First-principles data

Ba2CaB2Se5S (space group P1) by r²SCAN -> formation energy -1.4 eV/atom
At4MgSn, 2D sheet by HISS -> electron affinity 3.4 eV
C3HfNb2 (space group P-3m1), Mo_Nb defect, 1 out of 8 by DFT-LDA -> density of states within about 0.4 eV of the Fermi level 0.309 states/eV per atom
ZrWMoS6 (space group Cm) by r²SCAN+rVV10 -> theoretical band gap 0.2 eV
InY2Zn2 (space group P4/mbm), Lu_Y defect, 1 out of 12 by r²SCAN+D3(BJ) -> substitution energy 0.2 eV
BiO5RbSr2 (100) surface (space group Immm), 4.2 Å thick by r²SCAN+D3(BJ) -> surface energy 0.8 J/m2
Ga3MgPt4Sr2 (space group P-4m2), neutral Pt_Ga defect (8-fold site), 40-atom cell, chemical potentials of the pure elements by r²SCAN+SOC (remark: doubtful: it includes the strain energy of another functional's geometry) -> formation energy 0.4 eV
Rb2Mn3Se4 (space group Ibam), neutral Rb interstitial, 36-atom cell, from the pure elements by GGA-PBEsol (remark: not the ground state) -> formation energy 0.6 eV
Ag2BiO3 (space group Pnn2) by GW (G0W0 from r²SCAN) -> theoretical gap between filled and empty levels 1.528 eV
Cd2Se3Zn (110) surface (space group Cmc21), 8.2 Å thick by GGA-PBEsol -> electron affinity 4.1 eV
B2CrV (space group Amm2), W_V defect, 1 out of 7 by HSE -> substitution energy 1.4 eV
OsSi2 (110) surface (space group Cmce), 9.5 Å thick by optB86b-vdW (remark: doubtful: it includes the strain energy of another functional's geometry) -> surface energy 1.8 J/m2
GeO4Zr (110) surface (space group I41/amd), 7.1 Å thick by HSE -> electron affinity 3.6 eV
Ag4Mn3Te8 (space group R-3m) by GGA-PBEsol -> density of states within about 0.4 eV of the Fermi level 0.586 states/eV per atom, spin polarisation near the Fermi level 7.60 %, largest spin moment on one atom 3.386 μB
Cu7In6 (10-11) surface (space group R-3m), 4.4 Å thick by AM05 (remark: doubtful: it includes the strain energy of another functional's geometry) -> surface energy 1.1 J/m2
MgYSc4Se8 (space group R3m) by LAK -> density of states within about 0.4 eV of the Fermi level 0.553 states/eV per atom
IrPt2 (space group P-3m1), Ru substituting for Ir, 1 in 9 by r²SCAN -> substitution energy -0.2 eV
MgTe (space group P42/mnm), (100) surface, 7.8 Å film by r²SCAN -> surface energy 0.1 J/m2
AgInSe2 (space group R-3m), Te_Se defect, 1 out of 26 by r²SCAN (remark: doubtful: it includes the strain energy of another functional's geometry) -> substitution energy 0.5 eV
AlCuIrNb (110) surface (space group F-43m), 8.7 Å thick by r²SCAN -> work function 4.6 eV
CoNbP (space group P31m), neutral Va_Co defect, 27-atom cell, chemical potentials of the pure elements by MS-PBEl (remark: doubtful: it includes the strain energy of another functional's geometry) -> formation energy 1.4 eV
Sc3Pd2Ni (space group P-3m1), (10-10) surface, 3.9 Å film by GGA-PBEsol (remark: doubtful: this method may have relaxed the cell to another structure than the given one) -> work function 3.1 eV
AcBrFI, S_F defect in a sheet, 1 out of 9 by r²SCAN -> lattice constant a 4.483 Å, height between the outermost atoms 4.328 Å, mean distance from the doped site to its 3 nearest neighbours 2.824 Å, change in area per atom 3.047 %
Mn2Pt9Sn (space group P4/mmm), neutral Sn-on-Mn antisite, 24-atom cell by GGA-PBEsol -> density of states within about 0.4 eV of the Fermi level 0.696 states/eV per atom, spin polarisation near the Fermi level 29.25 %, net spin moment of the cell 13.06 μB, largest spin moment on one atom 3.862 μB